First-principles data

HSE06 gives CeHg$_{3}$Se$_{2}$F$_{6}$ (C2/m) a calculated minimum direct energy gap of 2.59 eV, a calculated band gap with SOC of 2.43 eV and a calculated minimum direct band gap with spin-orbit coupling of 2.49 eV.